{"formula": "hexagonal Cs2GeCS", "sg": "P-6m2, no. 187", "case": "(11-20) face, 7.1-Å-thick slab", "xc": "PBEsol", "near-Fermi-level density of states (DOS, window half-width ≈ 0.2 eV) [states/eV per atom]": 0.863}
{"formula": "tetragonal Sn2Al2FeMn", "sg": "P-4m2, no. 115", "xc": "PBE", "near-Fermi-level density of states (DOS, window half-width ≈ 0.2 eV) [states/eV per atom]": 0.677, "spin polarization near the Fermi level [%]": -56.89, "maximum site-projected spin moment [μ_B]": 2.095}
{"formula": "hexagonal ordered PdSe0.5Te0.5", "sg": "P-6m2, no. 187", "xc": "LDA", "near-Fermi-level density of states (DOS, window half-width ≈ 0.2 eV) [states/eV per atom]": 0.556, "average v_F [10⁵ m/s]": 4.974}
{"formula": "β-MoGe2", "sg": "I4/mmm", "case": "(001) surface, 4.1 Å film", "xc": "PBEsol", "near-Fermi-level density of states (DOS, window half-width ≈ 0.2 eV) [states/eV per atom]": 1.325}